formula; space group; system; theory; density of states within about 0.2 eV of the Fermi level [states/eV per atom]; mean Fermi velocity [10⁵ m/s]
cubic SnAgLi₂; Fm-3m; on the lattice of Rh2AgSn; LDA; 0.262; 11.38